First-principles data

r2SCAN+rVV10 gives a 3-atom Sb cluster on the bare GaAs(110) surface (lowest in energy among the flat-lying isomers) a minimum Sb-Sb interatomic distance in the cluster of 2.85 Å, a shortest distance to a surface As atom of 2.62 Å, a Bader charge transfer from the cluster to the support (positive when the cluster loses electrons) of 0.17 e, a Σm_Hirshfeld over the cluster atoms (spin only) of 0.9 μB and an adhesion energy of the cluster to the support, without cluster relaxation energy (positive = attractive) of 3.73 eV.
r2SCAN+rVV10 predicts that Sb_3/O-TiN(111) (full O layer on the next N sites) (energetically best mounded or standing shape) (remark: an idealized termination) has a minimum Sb-Sb interatomic distance in the cluster of 2.68 Å, a shortest distance to a surface O atom of 2.09 Å, a Bader charge transfer from the cluster to the support (positive when the cluster loses electrons) of 1.26 e, a Σm_Hirshfeld over the cluster atoms (spin only) of 0.6 μB and an adhesion energy of the cluster to the support, without cluster relaxation energy (positive = attractive) of 1.40 eV.
PBEsol gives a 2-atom Sb cluster on θ-TaN(0001) with a full layer of NH in the sites of the next N (lowest in energy among the flat-lying isomers) (remark: an idealized termination) a minimum Sb-Sb interatomic distance in the cluster of 2.51 Å, a shortest distance to a surface H atom of 2.67 Å, a Bader charge transfer from the cluster to the support (positive when the cluster loses electrons) of -0.14 e, a Σm_Hirshfeld over the cluster atoms (spin only) of 0.0 μB and an adhesion energy of the cluster to the support, without cluster relaxation energy (positive = attractive) of 0.33 eV.